Simulation summary

When ZrO$_2$ + 6.25 at.% Sr + 12.5 at.% Ta (cation basis), orthorhombic Pbca, antipolar (zero stress, one Zr$_{26}$Ta$_4$Sr$_2$O$_{64}$ special quasirandom structure (SQS)) is calculated with HSE06 on r2SCAN+rVV10 geometries (remark: not checked against measurements), the highest filled level relative to the polar Pca21 phase's (aligned at the anions) is 0.37 eV and the lowest empty level relative to the polar Pca21 phase's (aligned at the anions) is -0.18 eV.
When a surface Zn atom (bonded to 4 O, and to O of the adsorbate; 1.2 Å below the adsorbate-free surface's top heavy atom; one of 2 alike) beside intact adsorbed hexafluoroacetylacetone (enol) on hydroxylated wurtzite ZnO(0001), with 5.6 bridging OH per nm² (coverage 0.92 per nm²) is calculated with HSE06 ΔSCF on r2SCAN+rVV10 geometries (remark: its lab check passed, but had no case like this; the slab has an unscreened polarization field; the slab's own field lowers the top's lines by roughly 0.2 eV against the substrate's; a bond of the surface opens), the core-level Zn 2p3/2 binding-energy shift (relative to the substrate's own line) is 0.23 eV.
When a free-standing (-101) slab of monoclinic (P21/c) ZrO$_2$ with 8 cation layers (double-sided NH$_3$ adsorption, 3 per side per 35 Å² cell) is calculated with r2SCAN+rVV10 (remark: not checked against measurements), the mean bond length of NH2 bound to 2 cations (at the surface) is 2.33 Å, the mean Bader charge of NH2 bound to 2 cations (at the surface) is -0.64 e, the mean bond length of NH3 bound to 1 cation (at the surface) is 2.46 Å, the mean Bader charge of NH3 bound to 1 cation (at the surface) is 0.04 e, the mean bond length of O bound to 3 cations (at the surface) is 2.11 Å and the mean Bader charge of O bound to 3 cations (at the surface) is -1.32 e.
When Al-substituted Zn$_2$SnO$_4$ (P$_{4122}$) (3.12% Zn-site substitution, [Al] = 7.7×10²⁰ cm⁻³) (neutral dopants periodically arranged on sites with 6-fold oxygen coordination, undoped lattice constants from r2SCAN, SOC omitted) is calculated with LAK on r2SCAN geometries (remark: the same calculation in HSE06 missed its lab check), the calculated change in the band gap on doping (between the host-like band edges) is -0.030 eV.